Computed values

In4AlAs5 (I-4) was studied in DFT (LDA), where its calculated band gap equals 0.0 eV.